Q: What does DFT (r2SCAN) give for Sc4RhCu2In (space group R-3m, no. 166) (under 4 GPa pressure)?
A: The V/N is 17.7 A^3/atom.

Q: What does PET-OMat-S (machine-learned potential) give for Ti8Ir (space group I4/mmm, no. 139)?
A: The V/N is 16.5 A^3/atom.

Q: What does SevenNet-l3i5 (machine-learned potential) give for Rh3Co4Ni (space group Pm) (+4.5% shear strain between [100] and [010])?
A: The strain energy is 6.093 meV per atom and the shear stress is 3.509 GPa.

Task: estimate the DFT (LDA) result for Ga4Al2P3As3 (space group Pm, no. 6) (remark: doubtful).
Answer: effective mass of electrons 0.16 mₑ